Benchmark for U2Pt2In (P4/mbm)

Band gap: calculated: DFT-r2SCAN 0.00 eV | lab: 0 eV (U3Si2 type, a metal, no gap)